First-principles data

* uncovered (110) face of molybdenum, C atom (bonded to 2 H and C, and to 3 Mo of the surface) of intact adsorbed (2,4-dimethylpentadienyl)(ethylcyclopentadienyl)ruthenium, adsorption density 0.89 nm⁻²: PBEsol ΔSCF on r2SCAN+rVV10 geometries (remark: not checked against measurements; partly dissociated, with a bond stretched by over 18%) core-level C 1s binding-energy shift (relative to C bonded to 2 H, C and Ru in gaseous Ru(EtCp)(dmpd), after adding the adsorbate-free surface's work function) 0.07 eV
* Ru(0001), with a quarter layer of O in hcp hollows (2×2), C atom (bonded to 3 H and Hf) of intact adsorbed HfCp2Me2, coverage 0.99 per nm²: r2SCAN ΔSCF on r2SCAN+rVV10 geometries (remark: not checked against measurements; at best metastable, as a reacted form is lower; the hole is probably overscreened in this small cell) core-level C 1s binding-energy shift (relative to C bonded to 3 H and Hf in gaseous HfCp2Me2, after adding the adsorbate-free surface's work function) 0.47 eV, final-state (screening) part of the C 1s shift (relative to C bonded to 3 H and Hf in gaseous HfCp2Me2, after adding the adsorbate-free surface's work function) -1.26 eV
* a-Al2O3 functionalized with OH at 7.2 groups/nm², C atom (bonded to 3 H and Si; one of 3 alike) of intact adsorbed SiMe3(OMe), adsorption density 0.90 nm⁻²: HSE06 ΔSCF on r2SCAN+rVV10 geometries (remark: not checked against measurements; one small patch, and a learned potential made the glass; the surface is metastable, as it has a lower form) core-level C 1s binding-energy shift (relative to C bonded to 3 H and Si in gaseous SiMe3(OMe)) 0.05 eV
* hydroxylated monoclinic HfO2(-111) surface (2.3 terminal OH/nm², 2.3 bridging OH/nm²), C atom (in CHO2; bonded to H and 2 O) of reacted HCOOH (split into CHO2 (on Hf) and H (on O)), adsorption density 0.76 nm⁻²: PBEsol ΔSCF on r2SCAN+rVV10 geometries (remark: not checked against measurements; other products may be lower; less sure, as electrons probably drifted into a level that the hole pulls down) C 1s core-level binding energy shift ΔE_B referenced to C coordinated by H and 2 O in the free HCOOH molecule -1.91 eV